When the (11-20) surface of rhombohedral NbTa2HfC4 in R3m, No. 160 (d_slab = 7.9 Å) is calculated with PET-OMAD-S (machine-learned potential), the surface energy per unit area is 3.54 J/m². When the (100) surface of tetragonal Cu2YbSi2 in I4/mmm, No. 139 (d_slab = 7.8 Å) is calculated with HISS (remark: doubtful: it includes the strain energy of another functional's geometry), the surface energy per unit area is 1.43 J/m². We ran PET-OMAD-S (machine-learned potential) on the (100) surface of tetragonal Ru2TaGe in I4/mmm, No. 139 (d_slab = 10.3 Å) and found that its surface energy per unit area is 2.22 J/m². When the (101) surface of Ti4VGe3 in I4/mcm (11.1 Å film) is calculated with r²SCAN, the surface energy per unit area is 2.00 J/m². When the (110) surface of tetragonal PdNbTi2 in P4/mmm, No. 123 (d_slab = 9.0 Å) is calculated with HSE (remark: doubtful: it includes the strain energy of another functional's geometry), the surface energy per unit area is 2.14 J/m². When the (010) surface of SrScCuTe3 in P21/m (10.5 Å film) is calculated with LDA (remark: doubtful: it includes the strain energy of another functional's geometry), the surface energy per unit area is 0.69 J/m². When the (11-20) surface of Hf2TaC2N in P3m1 (6.4 Å film) is calculated with GGA-PBEsol, the surface energy per unit area is 3.44 J/m². When the (010) surface of monoclinic In2AgTe3I in Cm, No. 8 (d_slab = 6.7 Å) is calculated with AM05 (remark: doubtful: it includes the strain energy of another functional's geometry), the surface energy per unit area is 0.34 J/m². When the (101) surface of TiNi2Si3 in I4/mmm (11.0 Å film) is calculated with r²SCAN, the surface energy per unit area is 1.98 J/m². We ran HISS on the (001) surface of orthorhombic ZnCuPd3 in Cmcm, No. 63 (d_slab = 4.0 Å) (remark: doubtful: it includes the strain energy of another functional's geometry) and found that its surface energy per unit area is 1.46 J/m². When the (100) surface of tetragonal NpAsTe in P4/nmm, No. 129 (d_slab = 10.1 Å) is calculated with GGA-PBEsol, the surface energy per unit area is 1.07 J/m². When the (11-20) surface of trigonal Ag3CaSr2 in P-3m1, No. 164 (d_slab = 8.0 Å) is calculated with SOGGA (remark: doubtful: it includes the strain energy of another functional's geometry), the surface energy per unit area is 0.61 J/m². We ran r²SCAN on the (11-20) surface of Hf2CSn in R3m (9.9 Å film) and found that its surface energy per unit area is 2.13 J/m². When the (11-20) surface of trigonal Mo2WTaP4 in P3m1, No. 156 (d_slab = 6.4 Å) is calculated with HSE (remark: doubtful: it includes the strain energy of another functional's geometry), the surface energy per unit area is 2.69 J/m². We ran LDA on the (010) surface of monoclinic scandium(III) selenide (Sc2Se3) in P2_1/m, No. 11 (d_slab = 3.8 Å) (remark: doubtful: it includes the strain energy of another functional's geometry) and found that its surface energy per unit area is 0.59 J/m². We ran PET-OMat-S (machine-learned potential) on the (110) surface of Y8IrZn2 in C2/m (9.6 Å film) and found that its surface energy per unit area is 0.86 J/m². When the (110) surface of YZr4Ru5 in P4/mmm (9.2 Å film) is calculated with r²SCAN, the surface energy per unit area is 2.21 J/m². We ran optB88-vdW on the (111) surface of cubic Tl3Sr in Pm-3m, No. 221 (d_slab = 11.3 Å) (remark: doubtful: it includes the strain energy of another functional's geometry) and found that its surface energy per unit area is 0.54 J/m². We ran HSE on the (100) surface of tetragonal Co2RhIr in I-4m2, No. 119 (d_slab = 3.6 Å) (remark: doubtful: it includes the strain energy of another functional's geometry) and found that its surface energy per unit area is 1.92 J/m². We ran MACE-MPA-0 (machine-learned potential) on the (0001) surface of trigonal holmium(III) oxide (Ho2O3) in P-3m1, No. 164 (d_slab = 11.5 Å) (remark: not the ground state) and found that its surface energy per unit area is 0.86 J/m². We ran rev-vdW-DF2 on the (100) surface of monoclinic aluminium sulfide (Al2S3) in C2/m, No. 12 (d_slab = 7.4 Å) (remark: doubtful: it includes the strain energy of another functional's geometry) and found that its surface energy per unit area is 0.34 J/m². When the (100) surface of monoclinic CuFeZr3 in C2/m, No. 12 (d_slab = 11.8 Å) is calculated with r2SCAN+rVV10 (remark: doubtful: it includes the strain energy of another functional's geometry), the surface energy per unit area is 2.00 J/m². We ran r²SCAN on the (110) surface of cubic AlNiGe in F-43m, No. 216 (d_slab = 9.9 Å) and found that its surface energy per unit area is 1.50 J/m². When the (010) surface of monoclinic Cu7Co in P2_1/m, No. 11 (d_slab = 5.0 Å) is calculated with MACE-MPA-0 (machine-learned potential), the surface energy per unit area is 1.58 J/m². We ran LDA on the (11-20) surface of trigonal MnYCsBr6 in P312, No. 149 (d_slab = 7.0 Å) (remark: doubtful: it includes the strain energy of another functional's geometry) and found that its surface energy per unit area is 0.18 J/m². When the (110) surface of tetragonal Ir4TiSc3 in P4/mmm, No. 123 (d_slab = 8.7 Å) is calculated with HSE (remark: doubtful: it includes the strain energy of another functional's geometry), the surface energy per unit area is 2.13 J/m². When the (010) surface of monoclinic Cu2MgSiSe3Te in Cm, No. 8 (d_slab = 16.3 Å) is calculated with r2SCAN+SOC, the surface energy per unit area is 0.54 J/m². We ran HSE on the (110) surface of tetragonal InV2 in I4/mmm, No. 139 (d_slab = 6.7 Å) (remark: doubtful: it includes the strain energy of another functional's geometry) and found that its surface energy per unit area is 2.05 J/m². When the (100) surface of trirutile nickel antimonate (d_slab = 4.7 Å) is calculated with HISS (remark: doubtful: it includes the strain energy of another functional's geometry), the surface energy per unit area is 1.54 J/m². We ran TM on the (110) surface of tetragonal Ti4HfN5 in I4/mmm, No. 139 (d_slab = 4.3 Å) (remark: doubtful: it includes the strain energy of another functional's geometry) and found that its surface energy per unit area is 1.74 J/m². When the (11-20) surface of HfTiNbN3 in P3m1 (6.2 Å film) is calculated with HSEsol+SOC (remark: doubtful: it includes the strain energy of another functional's geometry), the surface energy per unit area is 2.83 J/m². When the (010) surface of monoclinic Sn4Au2PdCo in C2/m, No. 12 (d_slab = 4.1 Å) is calculated with GGA-PBEsol, the surface energy per unit area is 0.94 J/m².